DFT results

| Formula | System | Method | Remark | Result |
|---|---|---|---|---|
| a-InGaZnO₄ obtained at a quenching rate of 270 K ps⁻¹ | O atom (of a hydroxyl; neighbours In at 2.15 Å (which has 5 O), In at 2.18 Å (6 O), In at 2.43 Å (7 O); H at 0.978 Å; 0.98 Å from the defect) at interstitial H (charge +1; as a hydroxyl; nearest metals In at 2.6 Å, In at 2.7 Å, In at 2.8 Å, Ga at 2.8 Å and Zn at 2.9 Å), 1 eV broadening, energies calibrated against the measured ZnO peak | r2SCAN with a full core hole | not checked against measurements; a learned potential made the glass; includes a lasting rearrangement of the glass | peak cross-section of the O K-edge absorption (1st of 2 peaks) 1.23 Mb; peak cross-section of the O K-edge absorption (2nd of 2 peaks) 0.90 Mb |
| amorphous Ga2O3 | O atom (neighbours Ga at 1.81 Å (which has 4 O), Ga at 1.81 Å (4 O); 2.89 Å from the defect) at an O vacancy (charge 0; the missing O was bonded to 3 Ga; nearest metals Ga at 1.4 Å, Ga at 1.5 Å, Ga at 2.3 Å, Ga at 3.2 Å and Ga at 3.6 Å), 1 eV broadening, energy scale calibrated to ZnO's measured peak | LAK with a full core hole on r2SCAN geometries | not checked against measurements; a learned potential made the glass | peak cross-section of the O K-edge absorption (1st of 4 peaks) 1.14 Mb; peak cross-section of the O K-edge absorption (2nd of 4 peaks) 0.97 Mb; peak cross-section of the O K-edge absorption (3rd of 4 peaks) 0.35 Mb; peak cross-section of the O K-edge absorption (4th of 4 peaks) 0.44 Mb |